orthorhombic W₂TiMoTe₈ in Pmm2, #25, Bi-for-Ti substitution, on 1 of 4 sublattice sites by N12 (remark: doubtful: it includes the strain energy of another functional's geometry) => ΔE_sub 3.35 eV
hexagonal ZrPdSi in P6̄2m, #189 by PET-OMat-S (machine-learned potential) => lowest zone-center optical phonon frequency (negative if imaginary) 91.65 cm⁻¹